Simulation summary

Crystal & Space group & System & Method & Result \\
\hline
ScTeI & Pmmn & - & HSE06+D3 & lattice constant a 4.085 Å; lattice constant b 5.819 Å; lattice constant c 8.763 Å; density 4.774 g/cm³; mean distance to the nearest neighbour 2.892 Å; mean spacing of the layers 8.763 Å \\
ordered In$_{0.75}$Ga$_{0.25}$P$_{0.25}$As$_{0.75}$ & No. 156 & - & r²SCAN & lattice constant a 8.392 Å; lattice constant c 13.83 Å \\
SrGaAlS$_4$ & No. 125 & Al-site Hg, on 1 of 4 sublattice sites & r²SCAN & lattice constant a 7.443 Å; lattice constant c 6.054 Å; mean distance from the doped site to its 4 nearest neighbours 2.501 Å; change in volume per atom 0.639 % \\
Ba$_3$Au$_2$Ge$_4$ & No. 12 & - & r²SCAN & lattice constant a 12.57 Å; lattice constant b 4.444 Å; lattice constant c 9.135 Å \\
LaPtCu$_4$ & No. 216 & Pt-site Zn, on 1 of 4 sublattice sites & r²SCAN & lattice constant a 7.171 Å; mean distance from the doped site to its 16 nearest neighbours 3.003 Å; change in volume per atom 0.500 % \\
KNb3O8 & Cmcm & S substituting for O (site 4 of 5), 6.25% S & HSE06 & lattice constant a 3.774 Å; lattice constant b 21.61 Å; lattice constant c 9.259 Å; mean distance from the doped site to its nearest neighbour 2.199 Å; change in volume per atom 3.481 % \\
Ba$_2$Nb$_5$O$_9$ & No. 123 & Nb-site Ag (5-fold site), on 1 of 10 sublattice sites & r²SCAN & lattice constant a 4.230 Å; lattice constant c 12.20 Å; mean distance from the doped site to its 5 nearest neighbours 2.342 Å; change in volume per atom 2.127 % \\
WB & C2/c & F substituting for B, 1 in 14 & r²SCAN & lattice constant a 3.166 Å; lattice constant b 8.535 Å; lattice constant c 3.126 Å; mean distance from the doped site to its 2 nearest neighbours 2.175 Å; change in volume per atom 2.059 % \\
CrPd$_6$Zn & No. 47 & Zn-site Hg, on 1 of 4 sublattice sites & PBEsol & lattice constant a 3.860 Å; lattice constant b 3.862 Å; lattice constant c 7.707 Å; mean distance from the doped site to its 12 nearest neighbours 2.792 Å; change in volume per atom 1.369 % \\
Ca2ZnTeO6 & R3 & Sb substituting for Ca (site 1 of 2), 1 in 6 & PBEsol & lattice constant a 5.578 Å; lattice constant c 13.78 Å; mean distance from the doped site to its 6 nearest neighbours 2.315 Å; change in volume per atom 3.603 % \\
stannite SnHgCu$_2$Te$_4$ & - & calcium on the copper site, 1 in 8 & r²SCAN & lattice constant a 6.383 Å; lattice constant c 12.41 Å; mean distance from the doped site to its 4 nearest neighbours 2.999 Å; change in volume per atom 3.916 % \\
Fe$_3$Ge & No. 225 & Fe-site Sn (next to 4 Fe and 4 Ge), on 1 of 24 sublattice sites & r²SCAN & lattice constant a 5.834 Å; mean distance from the doped site to its 8 nearest neighbours 2.701 Å; change in volume per atom 4.332 % \\
TiNi$_6$Zn & No. 123 & Ni-site Cu (site 2 of 2), on 1 of 24 sublattice sites & r²SCAN & lattice constant a 5.039 Å; lattice constant c 3.536 Å; mean distance from the doped site to its 12 nearest neighbours 2.526 Å; change in volume per atom 0.274 % \\
ThGe & No. 225 & Ge-site Si, on 1 of 16 sublattice sites & r²SCAN & lattice constant a 6.088 Å; mean distance from the doped site to its 6 nearest neighbours 3.034 Å; change in volume per atom -0.107 % \\
ScNi$_4$Ga & No. 216 & Ni-site Au, on 1 of 16 sublattice sites & r²SCAN & lattice constant a 6.774 Å; mean distance from the doped site to its 6 nearest neighbours 2.505 Å; change in volume per atom 3.206 % \\
Co3Te4 & R-3m & - & rVV10 & lattice constant a 3.838 Å; lattice constant c 36.13 Å \\